Calculated properties

When a parallel bilayer of BN midway between Ab Bc and Ab Ca stacking (at +2% biaxial strain, sites lettered from the bottom, anions in capitals) is calculated with DFT-LDA (remark: not checked against measurements), the energy relative to Ab Bc stacking is 5.14 meV per unit cell and the vertical distance between the nearest atomic planes of adjacent layers is 3.271 Å.